Computed values

Al$_2$Ga$_2$Ca$_2$Ba (R$\bar{3}$m, rhombohedral) by r2SCAN → average interband ε₂ between 800 and 2500 nm 8.3
Ni$_4$La$_3$P$_4$O$_2$ (I4/mmm, tetragonal) by r2SCAN → wavelength of the dip in reflectivity 580 nm, R$_{min}$ at the reflectivity dip 28 %